First-principles data

## an extra Cu atom in silicon-rich hydrogenated amorphous silicon nitride (SiN:H) with 13% H, charge 0, mean over cells' lowest sites
DFT-r2SCAN results
remark: the glass is a bond-switching model; the guest binds to a flaw of the glass in some cells
N↑ − N↓: 1 μB

## clean TiSi₂(001) with the C54 structure, MoCl5 adsorbed on a full inhibitor layer of trimethoxy(propyl)silane (bound by Si(nPr)(OMe)3 → SiC5H13O2* + CH3O*; 1.3 per nm²), less one molecule per cell,, 10 Pa gas pressure, 1.57 nm² cell
transition-state theory on rev-vdW-DF2//r2SCAN+rVV10 results
remark: not checked against measurements; the slab has a lower form; with estimated vibrations
base-10 logarithm of the equilibrium fractional coverage of the intact adsorbate at 400 °C, without reactions: 0.0

## silicon, (Hᵢ + Feᵢ) complex, charge +2, spin 3/2, about Cs symmetry, nucleus: Si with 4 Si at 2.35 to 2.41 Å and 1 Fe at 2.77 Å, 2.77 Å from the atom with the most spin, mean of 2 alike
DFT-HSE06 results
remark: the isotropic part lacks core polarization
isotropic ²⁹Si hyperfine parameter A_iso: -5.29 MHz
²⁹Si anisotropic hyperfine parameter b (with A∥ = a + 2b): -0.42 MHz

## gallium nitride, Zn_Ga, charge 0, spin 1/2, about Cs symmetry, nucleus: Ga with 4 N at 1.93 to 1.95 Å, 1.95 Å from the atom with the most spin
r2SCAN on HSE06 geometries results
remark: the isotropic part lacks core polarization; in a test radical the isotropic part was over 25% off the all-electron value
⁶⁹Ga isotropic hyperfine coupling: -61.6 MHz
⁶⁹Ga anisotropic hyperfine parameter b (A∥ = a + 2b): 1.07 MHz

## alpha-quartz silica, N_O, charge +1, spin 1, about C1 symmetry, nucleus: O with 2 Si at 1.58 to 1.64 Å, 2.69 Å from the atom with the most spin
r2SCAN on HSE06 geometries results
remark: HSE06, which gave the structure, may spread the hole too far
e²qQ/h for ¹⁷O: -5.01 MHz
Voronoi spin population of the atom: 0.036 electrons

## WCl₂Br⁺ + Br dissociation pathway of isolated WCl₂Br₂⁺
ωB97M-V//ωB97X-D3(BJ) results
remark: not checked against measurements; a ground state's spin is unsure
ΔE of dissociation at 0 K: 3.23 eV

## C11b MoSi2(110) with a flat, clean surface, p(1×1) cell
r2SCAN + Boltzmann transport results
remark: this method missed its lab check on pure metals
degree of diffuse electron scattering, 1 - p (0 when purely specular): 0.000
⟨Δρ·d⟩ per surface, average over current directions, thick film: 0.00 μΩ cm nm
surface-scattering contribution to the resistivity–thickness product per surface, thick-film limit, current along [11̄0]: 0.00 μΩ cm nm
surface-scattering contribution to the resistivity–thickness product per surface, thick-film limit, current along [001]: 0.00 μΩ cm nm
unrelaxed 1 − p, with p the Fuchs specularity parameter (0 for specular reflection): 0.000
(ρ_film − ρ0)·t/2 for a thick film with two identical, totally diffuse surfaces: 91.77 μΩ cm nm

## antipolar Pbca-HfO₂ with 12.5% of the host cations replaced by lanthanum and 12.5% by niobium, 0 GPa, Hf₂₄La₄Nb₄O₆₄ quasirandom supercell, single configuration
r2SCAN+rVV10 results
CN_eff(O): 3.2
mean bond length around O: 2.134 Å

## the reaction Rh(hfac)(CO)2(g) + 7/2 N2O(g) → Rh(s) + 5/2 CF2O(g) + 1/2 CO2(g) + 4 CO(g) + 7/2 N2(g) + HF(g), hfac: hexafluoroacetylacetonate
rev-vdW-DF2 results
remark: this method missed its lab check, putting depositions too far uphill
electronic reaction energy ΔEr: -4.65 eV
Gibbs reaction energy at 200 °C, all gases at 1 bar each: -10.45 eV
Gibbs reaction energy at 300 °C, all gases at 1 bar each: -11.55 eV
Gibbs reaction energy at 400 °C, all gases at 1 bar each: -12.64 eV

## HBr adsorbate on the clean (110) surface of molybdenum, associative (non-dissociative) adsorption at 0.89 nm⁻²
r2SCAN+rVV10 results
remark: at best metastable, as a reacted form is lower in r2SCAN+rVV10
E_def(surface): 0.06 eV
deformation energy of the adsorbate: 0.04 eV
interaction energy between the deformed adsorbate and the deformed surface: -0.69 eV
nonlocal dispersion component of E_ads: -0.24 eV
ΔE_ZPE on adsorption: 0.02 eV
top harmonic vibrational wavenumber of the adsorbate: 2006 1/cm

## polar orthorhombic (Pca21) HfO2 with Si on 6.25% of the cation sites, (001) film at -3% biaxial strain, one quasi-random Hf30Si2O64 cell, single domain, axis 1 the long one and 3 along the polarization as counted from fluorite
DFT-r2SCAN results
remark: not checked against measurements
elastic tensor component C11: 460 GPa
elastic tensor component C22: 388 GPa
elastic tensor component C33: 381 GPa
elastic tensor component C23: 161 GPa
elastic tensor component C13: 136 GPa
elastic tensor component C12: 203 GPa

## Si–Si bond breaking by F⁻ attack on SiHF₂-SiH₃ in water (cluster model for Si), explicit solvation by 3 further H2O, 1 mol dm⁻³ etchant, by an associative mechanism
r2SCAN-D4/SMD//B3LYP-D4 results
remark: this method missed its lab check
relative free energy ΔG of the bond-cleaved intermediate Int3 bearing a new group on the centre at 25 °C (separated reactants taken as zero): 20.0 kJ mol⁻¹
ΔGPC relative to isolated reactants (T = 25 °C): -129.5 kJ mol⁻¹

## amorphous In-Ga-Zn oxide (In:Ga:Zn = 4:2:3), O atom (of a hydroxyl; neighbours Zn at 2.02 Å (which has 4 O), In at 2.29 Å (6 O), Zn at 2.32 Å (5 O); H at 0.970 Å; 0.97 Å from the defect) at interstitial H (charge +1; as a hydroxyl; nearest metals Zn at 2.3 Å, Zn at 2.6 Å, Zn at 2.7 Å, In at 2.8 Å and In at 2.8 Å), 1 eV broadening, energy scale calibrated to ZnO's measured peak
r2SCAN with half a core hole results
remark: such values missed their lab check; a learned potential made the glass
O K-edge XANES onset energy at σ = 0.25 Mb: 533.58 eV
normalized first moment of the O K-edge XAS spectrum over 528–548 eV: 539.81 eV
position of the 1st of 3 absorption peaks at the O K edge: 536.2 eV
O K-edge absorption peak energy (2nd of 3 peaks): 539.6 eV
photon energy at the 3rd of 3 O K-edge absorption maxima: 542.2 eV

## tetragonal (P42/nmc) ZrO₂ doped with 6.25 at.% Ge (cation basis), film constrained in plane to the (111) net of the polar phase, biaxially strained by +1%, own lowest-energy orientation, alloy modeled by one Zr₃₀Ge₂O₆₄ SQS
HSE06 on r2SCAN+rVV10 geometries results
remark: not checked against measurements
calculated band gap (counting any defect levels): 5.81 eV

## gas-phase reaction GaH2(SiH3) → GaH(SiH3) + H
a collision-limit estimate on ωB97M-V//PBE0-D3(BJ) results
remark: not checked against measurements
log10(k∞,max/s⁻¹) at 200 °C: -19.7
log10(k∞,max/s⁻¹) at 300 °C: -13.4
log10(k∞,max/s⁻¹) at 400 °C: -9.0

## gas-phase dissociative attachment (e + MnI(CO)₂ → CO + MnI(CO)⁻)
CCSD(T)//ωB97X-D3(BJ) results
remark: not checked against measurements
0 K thermochemical threshold energy: -0.71 eV